Computed values

Compound	Symmetry	Case	Functional	Result
tetragonal CoRuY₂	P4/mmm	Rh replacing Co, 1-in-8 replacement	r²SCAN	spin polarisation near the Fermi level -27.43 %
tetragonal Al₃CoIrRh(1 1 0) surface	P4mm	t_film = 4.2 Å	LDA	spin polarisation near the Fermi level -42.81 %; max. atomic spin moment m_s 0.810 μ_B